{"formula": "low-cristobalite SiO2 (101) facet terminated by single silanols at 4.9/nm²", "case": "V atom (in ClH2NOV; bonded to O, N and Cl, and to O of the surface) of the adsorbed product of the step O-VOCl2* + NH3 → O-VOCl(NH2)* + HCl (earlier: VOCl3 binds at O-H and loses Cl as HCl), coverage 0.61 per nm²", "xc": "HSE06 ΔSCF on r2SCAN+rVV10 geometries", "remark": "its lab check passed, but had no case like this; its calibration, in a metal, may not carry over; the product may have lower forms; less sure, as electrons probably drifted into a level that the hole pulls down; less sure for a transition metal in a compound", "BE(V 2p3/2) relative to E_vac of the surface prior to adsorption (single-line experimental calibration) [eV]": 523.31}